Calculated properties

crystal & symmetry & theory & zero-frequency electronic refractive index & electronic dielectric constant & refractive index at 589 nm & Δn(λ → ∞) & Δn at 589 nm & ν_d \\
\hline
CsCoHP3O10 & C2 & r2SCAN+U shifted to the HSE06 gap & 1.64 & 2.71 & 1.69 & 0.092 & 0.132 & 13 \\